DFT results

Formula	Theory	Bi-Si bond distance to the departing ligand in the reactant complex [angstrom]	Wiberg-Mayer bond order to the leaving group (total)	Relaxed force constant of the breaking bond [N/m]	Bader charge of the leaving ligand in the reactant [e]	De to unrelaxed fragments [kJ mol⁻¹]
gas-phase reaction Bi(SiMe3)Cl2 → BiCl2 + SiMe3	PBE0-D3(BJ)	2.694	0.88	114	0.21	237
the gas-phase reaction BiH2(SiH3) → BiH2 + SiH3	PBE0-D3(BJ)	2.657	1.01	125	0.01	235